Computed values

SG4 predicts that the (0001) surface of Pt2Au (P-3m1) (7.0 Å film) has a γ_surf of 1.77 J/m^2.

HSE06 gives the (110) face of tetragonal ordered CdSe0.5Te0.5 (I-42d) (8.9 Å film) a γ_surf of 0.26 J/m^2.

SevenNet-0 (machine-learned potential) gives the (001) face of monoclinic NbW2Mo8 (C2/m) (11.9 Å film) a γ_surf of 3.18 J/m^2.

MS-B86bl predicts that the (10-11) face of rhombohedral Ta3C2 (R-3c) (6.7 Å film) (remark: doubtful: it includes the strain energy of another functional's geometry) has a γ_surf of 3.35 J/m^2.

r²SCAN gives the (11-20) face of trigonal ordered Mg0.25Cd0.75S0.75Se0.25 (P3m1) (6.2 Å film) a γ_surf of 0.47 J/m^2.

optB88-vdW predicts that the (110) face of monoclinic BaSr4Ca8 (C2/m) (10.3 Å film) (remark: doubtful: it includes the strain energy of another functional's geometry) has a γ_surf of 0.52 J/m^2.

r²SCAN+D3(BJ)+SOC predicts that the (110) face of orthorhombic BaGa2Ge2 (Cmcm) (12.2 Å film) (remark: doubtful: it includes the strain energy of another functional's geometry) has a γ_surf of 0.97 J/m^2.

MACE-MPA-0 (machine-learned potential) gives the (110) surface of CrTaC2 (P4/mmm) (6.5 Å film) a γ_surf of 1.66 J/m^2.

PBEsol gives the (100) face of tetragonal ScHfTaO6 (P4_2nm) (4.8 Å film) a γ_surf of 1.18 J/m^2.

MACE-MPA-0 (machine-learned potential) predicts that the (100) surface of HfTaN (P4/nmm) (6.5 Å film) has a γ_surf of 2.22 J/m^2.

r²SCAN predicts that the (110) face of cubic PdCuZnAl (F-43m) (4.2 Å film) has a γ_surf of 1.35 J/m^2.

MS-PBEl gives the (110) face of cubic lithium iodide (LiI) (Fm-3m) (8.4 Å film) a γ_surf of 0.09 J/m^2.

r²SCAN gives the (11-20) surface of MgScPd4Sn2 (R-3m) (11.4 Å film) a γ_surf of 1.08 J/m^2.

PBEsol gives the (001) surface of AcBr2I (Cmcm) (9.5 Å film) a γ_surf of 0.18 J/m^2.

PET-OMat-S (machine-learned potential) gives the (100) face of ThCr2Si2-type TbFe2Ge2 (4.0 Å film) a γ_surf of 1.40 J/m^2.

HISS gives the (010) face of monoclinic TiWNi2Si2 (P2_1/m) (5.4 Å film) (remark: doubtful: it includes the strain energy of another functional's geometry) a γ_surf of 2.95 J/m^2.

SevenNet-l3i5 (machine-learned potential) predicts that the (10-10) surface of YNi4Ga2Al (R-3m) (5.8 Å film) has a γ_surf of 1.46 J/m^2.

LDA predicts that the (110) face of tetragonal TiAu2Al (P4/mmm) (8.6 Å film) (remark: doubtful: it includes the strain energy of another functional's geometry) has a γ_surf of 1.44 J/m^2.

r²SCAN gives the (100) face of paratellurite (tellurium dioxide) (12.1 Å film) a γ_surf of 0.46 J/m^2.

PBEsol gives the (010) face of monoclinic Cs2PbZn2S4 (C2/m) (8.1 Å film) a γ_surf of 0.34 J/m^2.

PBEsol gives the (100) face of tetragonal sodium tetraiodoaluminate (NaAlI4) (I-4) (17.8 Å film) a γ_surf of 0.02 J/m^2.

TM gives the (100) face of orthorhombic ordered Mg0.4Cd0.6Te (Imm2) (6.9 Å film) (remark: doubtful: it includes the strain energy of another functional's geometry) a γ_surf of 0.36 J/m^2.

r²SCAN+SOC gives the (10-10) face of hexagonal Hf3IrAu2Al3 (P-62m) (11.6 Å film) (remark: doubtful: it includes the strain energy of another functional's geometry) a γ_surf of 2.04 J/m^2.

TM predicts that the (100) face of monoclinic Zr3Ta2C5 (C2/m) (18.7 Å film) (remark: doubtful: it includes the strain energy of another functional's geometry) has a γ_surf of 4.41 J/m^2.